First-principles data

Task: estimate the LDA result for monoclinic Cd2Si2AsSb3 (C2).
Answer: volume 28 Å³/atom

Q: What does GGA-PBEsol give for In2GaAlAs4 (I-4)?
A: The lowest optical phonon at the zone centre (negative if imaginary) is 58.82 cm⁻¹, the mean lattice thermal conductivity at 300 K is 14.50 W/(m K), the lattice thermal conductivity across the c axis at 300 K is 14.84 W/(m K), the lattice thermal conductivity along the c axis at 300 K is 13.81 W/(m K) and the mean lattice thermal conductivity at 300 K with a single isotope of each element is 14.53 W/(m K).

Q: What does SevenNet-l3i5 (machine-learned potential) give for CoIrGe2 (Pmc21) (remark: without LO-TO splitting)?
A: The top optical phonon is 271 cm-1.

Task: estimate the rVV10 result for Zr3S2Se4 (P-3m1).
Answer: volume 25 Å³/atom